Q: What does r2SCAN on HSE06 geometries give for a pair made of Si incorporated on the Ga sublattice and a Ga vacancy defect (Si(Ga)–Vac(Ga)) in gallium phosphide (charge -1, spin 1/2, about C1 symmetry, nucleus: P with 3 Ga at 2.31 to 2.33 Å, 3.63 Å from the atom with the most spin) (remark: rough, as it's sensitive to the k-mesh; the isotropic part lacks core polarization)?
A: The isotropic hfcc a(³¹P) is 35.5 MHz and the ³¹P anisotropic hyperfine coupling constant b (A∥ = a + 2b) is 5.51 MHz.